Pb2TaO4 (I4/mmm, #139) by DFT-LDA => average DOS within approximately ±0.2 eV of the Fermi level 0.386 states/eV per atom
Sn2CdHgS4 (P2/m) by N12 => average DOS within approximately ±0.2 eV of the Fermi level 0.177 states/eV per atom
Nb2V2CN3 (Cmmm, #65) by DFT (PBEsol) => average DOS within approximately ±0.2 eV of the Fermi level 0.576 states/eV per atom
FePd2Ni5 (I4/mmm, #139), at 1.5 GPa by r2SCAN meta-GGA => average DOS within approximately ±0.2 eV of the Fermi level 0.694 states/eV per atom, DOS spin polarization near E_F -55.14 %, largest local spin magnetic moment μ_spin 3.117 μB
Y2Hf2Ir3 (R-3m) by DFT-LDA => average DOS within approximately ±0.2 eV of the Fermi level 0.417 states/eV per atom
NbW2Re4 (I4mm, #107) by SCAN+rVV10 => average DOS within approximately ±0.2 eV of the Fermi level 0.743 states/eV per atom
Ti2TaVGe2 (Immm, #71) by r2SCAN meta-GGA => average DOS within approximately ±0.2 eV of the Fermi level 0.502 states/eV per atom
W5Al2C3 (R-3m, #166), -4.5% biaxial strain in the (11-20) plane by r2SCAN meta-GGA => average DOS within approximately ±0.2 eV of the Fermi level 0.567 states/eV per atom, E(ε) − E(0) 70.09 meV atom⁻¹, direction-averaged in-plane stress σ_ip (positive for tension) -18.20 GPa
Ti4CrCN4 (I4mm, #107) by MS0 => average DOS within approximately ±0.2 eV of the Fermi level 0.296 states/eV per atom, DOS spin polarization near E_F -21.50 %, largest local spin magnetic moment μ_spin 2.455 μB
MgLaNi2Ga2 (P-3m1, #164), +1.6% biaxial strain in the (0001) plane by HSE06 hybrid DFT => average DOS within approximately ±0.2 eV of the Fermi level 0.430 states/eV per atom
MoN (P63/mmc), -1% biaxial strain in the (11-20) plane by HSE06 hybrid DFT => average DOS within approximately ±0.2 eV of the Fermi level 0.274 states/eV per atom, E(ε) − E(0) 5.261 meV atom⁻¹, direction-averaged in-plane stress σ_ip (positive for tension) -8.721 GPa
YPb3 (Pm-3m, #221) by r2SCAN meta-GGA (remark: doubtful) => average DOS within approximately ±0.2 eV of the Fermi level 0.516 states/eV per atom, Fermi-surface average of v_F 6.388 10⁵ m/s